Calculated properties

We ran r²SCAN+rVV10 on trimethoxy(propyl)silane adsorbed on bare TaN(100) (cubic, distorted) (1.54 nm² of surface per supercell) (remark: a structure isn't fully relaxed; the ideal slab's distortion is peculiar to this cell) and found that its change in the cell's dipole moment on adsorption (positive if its positive end points outward) is 0.65 e Å, its change in work function on adsorption is -0.82 eV, its zero-point correction to the adsorption energy is 0.07 eV and its harmonic entropy of adsorption (250 °C, 1 bar) is -264 J/(mol K).